First-principles data

Crystal  Space group  Case  Method  Remark  net magnetization [Bohr magnetons per atom]
Co1 Rh1 Ta1 Zn1  No. 216  (110) slab, film thickness 6.4 Å  DFT (LDA)  -  0.0
Co1 Mo1 Nb2  No. 123  (110) slab, film thickness 4.5 Å  DFT-PBEsol  -  0.0
Al3 Mn1  -  (100)-oriented film, thickness t ≈ 9 Å  DFT (r2SCAN)  -  0.6
Co1 Ni3 Pd1  No. 160  (11-20) slab, film thickness 7.6 Å  DFT-PBEsol  -  0.8
MnNiCu2  I-4m2  -  r2SCAN+rVV10  -  1.1
Fe3SnGe  -  (10-11) film, about 8 Å thick (on the ordered crystal's own axes), with Os for the outermost Fe  mBEEF  -  1.1
O5 Rh1 W1  No. 51  -  hybrid DFT (HSE06)  -  0.2
Cs2MnF2Cl4  I4/mmm  (100) surface, 13.8 Å film  r2SCAN+rVV10  -  0.3
Cr1 Pd4  No. 87  (110) slab, film thickness 4.3 Å  hybrid DFT (HSE06)  not the ground state  0.8
Ce1 Rb1 Se2  No. 166  -  r2SCAN+SOC  -  0.2
Se2 V1  No. 187  2D form, 2-layer stack  SCAN+rVV10  -  0.3
L21 NbCo2Ga  -  (110) slab, film thickness 6.2 Å  hybrid DFT (HSE06)  -  0.7
Al2 Fe1 Mn1  No. 225  (110) slab, film thickness 4.1 Å  hybrid DFT (HSE06)  -  1.6
Ce1 Mg2 Si2  No. 123  -  PBEsol+U+SOC  -  0.1
Ag1 Cu3 Ni1  No. 160  (11-20) slab, film thickness 7.8 Å  DFT (r2SCAN)  -  0.1
Ni8 Ru1  No. 139  (110) slab, film thickness 10.5 Å  DFT-PBEsol  -  0.5